Computed values

Formula  Theory  Remark  Result
CaCd2As2 (0001) [P-3m1]/TlErS2 (0001) [R-3m]  r²SCAN+rVV10 with HSE06 band edges  4f levels left out  valence band offset Ev(film) − Ev(substrate) 0.03 eV; conduction band offset Ec(film) − Ec(substrate) -0.88 eV
As2Te3 (001) [C2/m]/Li2ZrF6 (10-11) [P-31m]  r²SCAN+rVV10 with HSE06 band edges  -  valence band offset Ev(film) − Ev(substrate) 6.60 eV; conduction band offset Ec(film) − Ec(substrate) -1.72 eV
InP (111)B [F-43m]/CdAs2 (100) [I4122]  r²SCAN+rVV10 with HSE06 band edges  -  valence band offset Ev(film) − Ev(substrate) 0.17 eV; conduction band offset Ec(film) − Ec(substrate) 0.64 eV
MgBr2 (0001) [P-3m1]/CaO (100) [Fm-3m]  r²SCAN+rVV10 with HSE06 band edges  -  valence band offset Ev(film) − Ev(substrate) -2.97 eV; conduction band offset Ec(film) − Ec(substrate) -2.82 eV
InGaP2 (001) [P-4m2] [zincblende (100)]/Cs2O (10-14) [R-3m]  r²SCAN+rVV10 with HSE06 band edges  -  valence band offset Ev(film) − Ev(substrate) -0.02 eV; conduction band offset Ec(film) − Ec(substrate) -0.50 eV
ZnGeP2 (110) [I-42d]/CuAlSe2 (110) [I-42d]  r²SCAN+rVV10 with dielectric-dependent hybrid r²SCAN band edges  not checked against measurements  valence band offset Ev(film) − Ev(substrate) 0.34 eV; conduction band offset Ec(film) − Ec(substrate) -0.34 eV
ZnSe (110) [F-43m]/Bi2O2Te (103) [I4/mmm]  r²SCAN+rVV10 with HSE06 band edges  -  valence band offset Ev(film) − Ev(substrate) -0.78 eV
CaMoO4 (001) [I41/a]/ZnP2 (001) [P43212]  r²SCAN+rVV10 with HSE06 band edges  -  valence band offset Ev(film) − Ev(substrate) -3.68 eV; conduction band offset Ec(film) − Ec(substrate) -0.98 eV
C2/c Y2MoO6(010) on C2/c GdNbO4(010)  r²SCAN+rVV10 with HSE06 band edges  4f levels left out  valence band offset Ev(film) − Ev(substrate) 0.29 eV; conduction band offset Ec(film) − Ec(substrate) -1.56 eV
KNdS2 (10-14) [R-3m]/Ba3In2O6 (001) [I4/mmm]  r²SCAN+rVV10 with HSE06 band edges  4f levels left out  valence band offset Ev(film) − Ev(substrate) 1.36 eV; conduction band offset Ec(film) − Ec(substrate) 2.32 eV
I-42d CdSiAs2(101) on I-42d CdGeAs2(101), fit 2  r²SCAN+rVV10 with dielectric-dependent hybrid r²SCAN band edges  not checked against measurements  valence band offset Ev(film) − Ev(substrate) -0.27 eV; conduction band offset Ec(film) − Ec(substrate) 0.82 eV
MgTe2 (100) [Pa-3]/SrO2 (001) [I4/mmm]  r²SCAN+rVV10 with HSE06 band edges  -  valence band offset Ev(film) − Ev(substrate) 0.79 eV; conduction band offset Ec(film) − Ec(substrate) -2.17 eV
Ga2AsP (100) [P-4m2] [zincblende (110)]/ZnSnP2 (110) [I-42d]  r²SCAN+rVV10 with HSE06 band edges  not checked against measurements  valence band offset Ev(film) − Ev(substrate) 0.18 eV; conduction band offset Ec(film) − Ec(substrate) 0.22 eV
P-1 Te3SeO8(001) on P-4m2 InGaAs2(100) [zincblende (110)]  r²SCAN+rVV10 with HSE06 band edges  -  valence band offset Ev(film) − Ev(substrate) -2.33 eV; conduction band offset Ec(film) − Ec(substrate) 1.03 eV
InP (100) [F-43m]/CuAlTe2 (001) [I-42d], coincidence cell 2  r²SCAN+rVV10 with dielectric-dependent hybrid r²SCAN band edges  not checked against measurements  valence band offset Ev(film) − Ev(substrate) -0.79 eV; conduction band offset Ec(film) − Ec(substrate) -1.48 eV
BeTe (100) [F-43m]/InGaP2 (001) [P-4m2] [zincblende (100)], coincidence cell 4  HSE06  not checked against measurements  valence band offset Ev(film) − Ev(substrate) 0.56 eV; conduction band offset Ec(film) − Ec(substrate) 1.14 eV